At the r2SCAN level, tetragonal Zn8Mn (I4/mmm) shows a mean Bader effective charge Q_B of Mn of 0.45 e and a mean Bader effective charge Q_B of Zn of -0.06 e.
At the r²SCAN+rVV10 level, RbAg2YCl6 (R3) shows a hull distance of 51 meV atom⁻¹, an E_coh per atom of 3.73 eV/atom and a density of 3.68 g cm⁻³.
At the r2SCAN level, La2Cu4Ga3Sn (P-4m2) shows a calculated band gap including spin-orbit coupling of 0.00 eV.
At the r²SCAN+rVV10 level, rhombohedral platinum sesquisulfide (R-3m) shows an ε′(633 nm) of 8.0 and an optical dielectric constant (imaginary part, 633 nm) of 20.
At the r2SCAN level, CuAu3 (I4/mmm) shows an Im ε_inter at ħω = 0.5 eV of 112, an Im ε_inter at ħω = 0.75 eV of 23, an Im ε_inter at ħω = 1 eV of 8.0, an Im ε_inter at ħω = 1.25 eV of 3.8, an Im ε_inter at ħω = 1.5 eV of 2.1 and an Im ε_inter at ħω = 2 eV of 6.0.
According to r2SCAN, tetragonal SnNi6Ge (P4/mmm) has a maximum ρλ over the transport axes of 30.5 ×10⁻¹⁶ Ω m² and a transport spin polarization of 7 %.
According to r2SCAN, tetragonal Zn2Rh2Si (P4/mbm) has a Rh–Si nearest-neighbor distance of 2.28 angstrom and a nearest-neighbour Zn–Zn distance of 2.57 angstrom.
According to r²SCAN shifted to the HSE06 gap, Bi(SO3)F (P21/m) has a refractive index in the long-wavelength limit of 1.81, an ion-clamped dielectric constant of 3.29, a real refractive index (589 nm) of 1.85, a long-wavelength refractive-index anisotropy of 0.134, a birefringence at a wavelength of 589 nm of 0.144 and a ν_d of 30.
At the r2SCAN level, cubic Ca6Ge2O (Fm-3m) shows a number of electrons in occupied 4s states per Ge atom of 1.7, a band center ε_4s − E_VBM of occupied Ge states of -7.53 eV, a number of electrons in occupied 4p states per Ge atom of 4.4, a band center ε_4p − E_VBM of occupied Ge states of -1.32 eV, a number of electrons in occupied 2p states per O atom of 5.4 and a band center ε_2p − E_VBM of occupied O states of -5.24 eV.
At the r2SCAN level, monoclinic MnMgCa2Se4 (P2/m) shows a magnetization M of 0.00 μ_B/atom.
At the r²SCAN+rVV10 level, Cs3RbRh2O6 (C2/m) shows a formation enthalpy of -1.21 eV/atom.
According to r²SCAN+U, monoclinic V3SrRb2F12 (C2/m) has a hull distance of 15 meV atom⁻¹ and a density of 3.65 g cm⁻³.
At the r2SCAN level, Ti3VAl2C2 (P3m1) shows a Ti 3d PDOS at E_F (states/eV/Ti atom) of 0.62, a V 3d PDOS at E_F (states/eV/V atom) of 1.12, an Al 3p PDOS at E_F (states/eV/Al atom) of 0.11 and a C 2p PDOS at E_F (states/eV/C atom) of 0.026.
At the r2SCAN level, rhombohedral Al8Sc3Ca (R3m) shows an average interband ε₂ between 800 and 2500 nm of 32.
At the r2SCAN level, SrMg3Ga2 (C2/m) shows a maximum ρλ over the transport axes of 37.8 ×10⁻¹⁶ Ω m².
At the r²SCAN+rVV10 level, trigonal CdCaCs2I6 (P-3m1) shows a modulus of the iodine nuclear quadrupole coupling e²Qq/h of 313 MHz and a max. NQR freq. (I) of 89.0 MHz.